tetragonal Pb$_{5}$SSe$_{2}$Te$_{2}$ (I4mm, tetragonal), (110)-oriented surface, 8.8 Å film
functional: HISS
calculated electronic band gap: 1.50 eV

tetragonal Rh$_{5}$Pd (P4/mmm, tetragonal)
functional: DFT-HSE06
calculated electronic band gap: 0.00 eV

KNa2VO4 (I-42m), (100) surface, 11.5 Å film
functional: DFT-HSE06
calculated electronic band gap: 5.09 eV

orthorhombic OsTe$_{2}$ (Pnnm, orthorhombic), (010)-oriented surface, 9.6 Å film
functional: r2SCAN+rVV10
calculated electronic band gap: 0.00 eV